We ran HSE06 on the Hf_{Y}–V_{Y} complex in cubic Y2O3 (Ia-3) (charge -1, spin 1/2, on the Y site with 6 O at a mean 2.28 Å and the Y site with 6 O at a mean 2.28 Å, about C1 symmetry, nucleus: Hf with 6 O at 1.98 to 2.27 Å, part of the defect, 5.67 Å from the atom with the most spin) (remark: this charge is never the stable one; the isotropic part lacks core polarization) and found that its isotropic ¹⁷⁷Hf hyperfine coupling a is -0.02 MHz and its axial ¹⁷⁷Hf hyperfine coupling b (A∥ = a + 2b) is 0.02 MHz.
We ran RPBE//r2SCAN+rVV10 on the ligand transfer F* + HCOOH → HCOO* + HF, which hands HCOO to a top La atom (originally bonded to 9 F) on LaF3(0001) (1.33 nm² cell) (remark: r2SCAN+rVV10 missed its lab check on barriers; a lower path may exist; the saddle may be that of another motion) and found that its activation barrier (from the adsorbed state) is 0.76 eV, its transition-state energy (relative to the separated reactants) is 0.40 eV, its reverse barrier (from the adsorbed products) is 0.41 eV and its overall barrier (largest rise from any state to a later one, desorption included) is 0.77 eV.
When the reaction N2H4* → NH2NH* + H* on Mo(110) precovered with 4.5 N(CH3)2 per nm² (1.12 nm² cell) is calculated with rev-vdW-DF2 (remark: this method missed its lab check on clean surfaces' barriers; the layer rearranges into a higher form than its reference, and a lower one may exist; any barrier to entering the layer is left out), the energy of the transition state relative to the gas-phase reactant is -0.25 eV.
When the reaction O-H* + Si(OMe)4 + H2O → O-Si(OMe)3* + MeOH + H2O (first ligand exchange) on (101) face of α-cristobalite (SiO2) bearing 4.9 single silanols (≡Si–OH) per square nanometre (1.63 nm² cell) is calculated with r2SCAN+rVV10, the length of the new Si-O bond in the product is 1.62 Å.
We ran DD-r2SCAN on the Au_{Si}–N_{Si} complex in Si (in its lowest form at each charge) (remark: the spin is unsure) and found that its lowest principal value of the elastic dipole (positive if it expands the crystal) (charge 0) is -15.7 eV, its middle principal value of the elastic dipole (positive if it expands the crystal) (charge 0) is -15.7 eV and its highest principal value of the elastic dipole (positive if it expands the crystal) (charge 0) is -1.6 eV.
When an ordered monolayer of the phosphonic acid C12H11O3P (R-PO(OH)2 → RPO3H* + ½ H2, R = biphenyl-4-yl) on clean tantalum (110) surface (3.72 molecules per nm², 2 per cell) is calculated with r2SCAN+rVV10 on rev-vdW-DF2 geometries (remark: this kind of calculation missed its lab check; such changes were mostly too negative), the change in work function on coating is -2.58 eV.
We ran HISS on F on O's site in ZrSiO4 (I41/amd) (net spin 0 μB at charge +1 and 1 μB at charge 0) (remark: one charge is never the lowest (negative U); such barriers missed their lab check, and real ones can be far lower) and found that its classical capture barrier from the configuration-coordinate curves (electron capture at charge +1) is 0.00 eV and its Marcus capture barrier (electron capture at charge +1) is 0.00 eV.
When the W_{Hf}–V_{Hf} complex in monoclinic HfO2 (P2_1/c) (net spin 2 μB at charge +2 and 1 μB at charge +1) is calculated with DD-r2SCAN (remark: the same atoms are lower as another defect; the pair isn't bound at some charges; such values missed their lab check), the vertical emission energy if radiative (electron capture at charge +2) is 3.49 eV.
We ran r²SCAN on Co substituting for Ru at the Σ7 (321)[-111] symmetric tilt grain boundary in CsCl-type RuAl (substituting for Ru 2.9 Å from the boundary plane, one solute atom per 1.00 nm²) (remark: not checked against measurements) and found that its segregation energy from a substitutional site in bulk RuAl (negative if bound) is 0.07 eV.
When an ordered monolayer of the carboxylic acid C12H24O3 (R-COOH → RCOO* + ½ H2, R = 11-hydroxyundecyl) on clean nickel (111) surface (5.5 molecules per nm², 2 per cell) is calculated with optB88-vdW on rev-vdW-DF2 geometries (remark: not checked against measurements; noisy by about 0.05 eV), the work function of the uncoated surface is 5.39 eV.
We ran r²SCAN on B on N's site next to C on N's site in h-BN (P63/mmc) (at the measured lattice, charge +1) (remark: such values missed their lab check, which had only other elements) and found that its initial-state B 1s binding-energy shift from the perfect crystal (one atom 3.9 Å from the defect's centre) is 1.07 eV and its initial-state B 1s binding-energy shift from the perfect crystal (one atom 4.0 Å from the defect's centre) is 1.19 eV.
When an O vacancy with added OH near the interface of SiO2 on Si(001) (model 2) (0.8 Å into the Si from interface 1) is calculated with HISS (remark: one site in one model; shallow levels aren't counted; a lower structure may be missing), the stable charge across the gap of Si is 1 e.
We ran LC-ωPBE-D3(BJ)/SMD//B3LYP-D4 on the aqueous cleavage of the Si-N bond of SiF3-N(CH3)SiH3 (a cluster model of SiCN) by HF2⁻ (3 further explicit waters, etchant at 1 mol/L, an alternative to the lowest path found, associative path) (remark: this method missed its lab check; ωB97M-V's Si-N barriers are far below those from measured etch rates) and found that its Gibbs energy barrier at 25 °C (largest rise from the reactants or any minimum reached first) is 45.5 kJ/mol.
When the aqueous cleavage of the Si-Ge bond of Si(GeH3)2(OH)-GeH3 (a cluster model of SiGe) by water (helped by NH3) (3 further explicit waters, etchant at 1 mol/L, direct path with no adduct) is calculated with B3LYP-D4/C-PCM (remark: this method missed its lab check; ωB97M-V's barriers for Ge and SiGe are far above those from measured etch rates), the Gibbs energy rise at 25 °C (between the two points that set ωB97M-V's barrier) is 68.6 kJ/mol.
When one impact of a neutral 25 eV H atom on reconstructed adsorbate-free β-Si3N4(0001) (incident along the normal, on a line that passes 1.78 Å from N 0.8 Å below the top and 0.46 Å from Si 1.9 Å below the top, slab at 0 K) is calculated with r2SCAN molecular dynamics (remark: not checked against measurements; one trajectory, not a mean), the number of the slab's bonds left broken is 0.00.
When interstitial H at the perfect screw dislocation in cubic ZnTe (F-43m) (Burgers vector 1/2⟨110⟩, line along ⟨110⟩, lowest core structure found, one defect per 17.3 Å of line) is calculated with r²SCAN (remark: this method missed its lab check in Si), the binding energy to the dislocation (positive if they attract, Fermi level at mid-gap, charge -1 at the core and +1 in the bulk) is 1.69 eV, the binding energy to the dislocation (positive if they attract, charge +1) is 0.91 eV, the binding energy to the dislocation (positive if they attract, charge 0) is 1.63 eV and the binding energy to the dislocation (positive if they attract, charge -1) is 1.54 eV.
When the gas-phase dissociation ZnMe(tBu) → Zn(tBu) + CH3 is calculated with CCSD(T)//ωB97X-D3(BJ) (remark: not checked against measurements), the bond dissociation energy at 0 K is 3.03 eV.
When the aqueous cleavage of the Si-C bond of Si(OH)F2-CH2SiH3 (a cluster model of SiC or SiCO) by H3PO4 (3 further explicit waters, etchant at 1 mol/L, associative path) is calculated with ωB97M-V/C-PCM//B3LYP-D4 (remark: this method missed its lab check; the change with temperature is unreliable), the log10 of the Eyring rate per bond in s⁻¹ (80 °C, 1 mol/L of etchant) is -13.2 and the log10 of the Eyring rate per bond in s⁻¹ (160 °C, 1 mol/L of etchant) is -10.5.
We ran r2SCAN with semicore states on an O atom (bonded to 1 Ga and 2 Zn at 1.78 to 1.98 Å) in amorphous gallium zinc oxide with an atomic Ga:Zn ratio of 2:1 (defect-free, quenched sample 7) (remark: such values missed their lab check; a learned potential made the glass) and found that its quadrupole coupling C_Q of ¹⁷O is 5.21 MHz.
We ran r2SCAN with semicore states on an O atom (bonded to 2 In and 2 Zn at 2.02 to 2.08 Å) in amorphous indium zinc oxide with an atomic In:Zn ratio of 1:2 (defect-free, quenched sample 6) (remark: such values missed their lab check; a learned potential made the glass) and found that its quadrupole coupling C_Q of ¹⁷O is 2.45 MHz.
We ran r2SCAN+rVV10 on a single Ni adatom on the Mg(0001) surface and found that its distance to the nearest Mg atom (at the easiest hop's saddle) is 2.42 Å, its height above the clean surface's outermost atom (at the easiest hop's saddle) is 1.48 Å and its magnitude of its Hirshfeld spin moment (at the easiest hop's saddle) is 0.00 μB.
We ran r²SCAN on a Ga atom (bonded to 4 O; to 5 O without the defect; 2.37 Å from the defect) at an O vacancy (charge 0; the missing O was bonded to 1 In and 2 Ga; nearest metals In at 1.6 Å, Ga at 1.7 Å, Ga at 2.4 Å, Ga at 3.2 Å and Ga at 3.7 Å) in amorphous indium gallium oxide with an atomic In:Ga ratio of 1:2 (remark: not checked against measurements; a learned potential made the glass; with the core hole its sign may differ) and found that its initial-state Ga 1s binding-energy shift (relative to its element's mean in the defect-free film) is 0.28 eV and its initial-state Ga 1s binding-energy shift (relative to the same atom without the defect) is 0.37 eV.
We ran LAK with a full core hole on r2SCAN geometries on an O atom (neighbours Ga at 1.86 Å (which has 4 O), In at 2.14 Å (5 O), In at 2.17 Å (5 O); 2.06 Å from the defect) at an O vacancy (charge +2; the missing O was bonded to 3 In; nearest metals In at 2.0 Å, In at 2.3 Å, In at 2.4 Å, Ga at 3.1 Å and Ga at 3.4 Å) in amorphous In-Ga-Zn-O (In:Ga:Zn = 3:2:1) (1 eV broadening, energy scale calibrated to ZnO's measured peak) (remark: such values missed their lab check; a learned potential made the glass) and found that its onset of the O K-edge absorption (where the cross-section reaches 0.25 Mb) is 531.59 eV, its centroid of the O K-edge absorption (over 528 to 548 eV) is 538.41 eV, its peak energy of the O K-edge absorption (1st of 3 peaks) is 533.7 eV, its peak energy of the O K-edge absorption (2nd of 3 peaks) is 539.6 eV and its peak energy of the O K-edge absorption (3rd of 3 peaks) is 542.4 eV.
When the Zn_{Ga}–H_{i} complex in CuAu-type InGaAs2 (In and Ga in alternate (001) planes (the real alloy is mostly random), charge 0, atom: As with 1 Zn at 2.39 Å, 1 Ga at 2.45 Å and 2 In at 2.61 Å, 2.4 Å from the defect) is calculated with r2SCAN ΔSCF (remark: such values missed their lab check; one k-point can split like atoms by about 0.3 eV), the core-level As 3d binding-energy shift (relative to the perfect crystal) is -0.18 eV, the initial-state part of the As 3d shift (relative to the perfect crystal) is -0.22 eV and the final-state (screening) part of the As 3d shift (relative to the perfect crystal) is 0.04 eV.
We ran rev-vdW-DF2 on Pt(C2H5)F5* dissociation into PtF5* and C2H5* on Pt(111) (remark: this method puts whole depositions too far uphill) and found that its reaction energy (each species adsorbed separately) is 0.16 eV.
We ran DD-PBE0 on HSE06 geometries on Ag_{Si} in 3C-SiC (F-43m) (3C polytype, charge 0, spin 3/2, about Td symmetry, nucleus: Ag with 4 C at 2.14 Å, part of the defect and with the most spin) (remark: transition-metal guests' couplings missed their lab check; the orbital term is left out, and may be large) and found that its axial ¹⁰⁷Ag hyperfine coupling b (A∥ = a + 2b) is 0.00 MHz.
We ran LAK on r2SCAN geometries on an O atom (bonded to 2 In and 1 Ga at 1.87 to 2.16 Å) in amorphous In-Ga oxide (In:Ga = 2:1) (defect-free, quenched sample 4) (remark: such values missed their lab check; a learned potential made the glass) and found that its quadrupole coupling C_Q of ¹⁷O is 1.83 MHz.
When the band of the O-H stretch of hydrogen-bonded OH bonded to two La and Mo (one mode per cell) at the reacting site after the step O-H* + MoO2Cl2 → O-MoO2Cl* + HCl on hydroxylated hexagonal La2O3(0001), with 10.0 OH per nm² (1.2 nm² cell) is calculated with rev-vdW-DF2 (remark: such values missed their lab check in r2SCAN+rVV10; one of several forms of this termination; the product may have lower forms), the harmonic wavenumber is 3428 cm-1.
We ran r2SCAN+rVV10 on a supported Ni_5 cluster on W(110) with a half-monolayer (2×1) adlayer of O in 3-fold hollows (lowest form found, unreacted with the surface) (remark: this method missed its lab check; a larger cell may hold a lower, longer shape; rests on an intact structure that is metastable against reacting with the surface; the flat form isn't level) and found that its binding energy per atom against isolated adatoms (positive if bound) is 0.10 eV, its energy to detach one atom as an isolated adatom is 0.20 eV, its energy per atom relative to the bulk metal is 0.86 eV, its binding energy per atom against free atoms (positive if bound) is 3.98 eV and its energy to split into adsorbed clusters of 3 and 2 atoms is -0.40 eV.
We ran LAK on r2SCAN geometries on rutile GeO2 (P42/mnm) with Sb on 2.08% of the Ge sites (7.5×10²⁰ cm⁻³) (periodic array of neutral dopants, at the undoped r2SCAN lattice, no spin-orbit coupling) (remark: the same calculation in HSE06 missed its lab check) and found that its calculated change in the band gap (undoped host with as many electrons in jellium) is 0.003 eV, its rise of the absorption edge (undoped host with as many electrons in jellium) is 1.027 eV, its optical effective mass (undoped host with as many electrons in jellium) is 0.415 m_e and its unscreened plasma energy (undoped host with as many electrons in jellium) is 1.57 eV.
We ran a mean-field microkinetic model on rev-vdW-DF2 (worse than guessing on published processes) on thermal ALD of Ni2Si on Ni-terminated δ-Ni2Si(100) (axes b < a < c) from Ni(PF3)4, then Si2H6 (doses: 10 Pa for 2 s then 100 Pa for 10 s, with 5 s purges) (remark: this model missed its lab check; growth from the precursor alone may be false; saturation is unsure, as dense layers rebuild the surface; unlimited, CVD-like growth from an endless supply of gas, off the film's composition; not yet steady) and found that its net Ni growth per cycle (400 °C) is 0.49 atoms/nm² and its net Si growth per cycle (400 °C) is 0.99 atoms/nm².
We ran RPBE on diffusion of the pair of substitutional Cl and a vacancy on Ir sites along the Σ3 (111)[1-10] symmetric tilt grain boundary in CsCl-type IrAl (remark: not checked against measurements) and found that its segregation energy from the same defect in bulk IrAl (negative if bound) is -2.60 eV.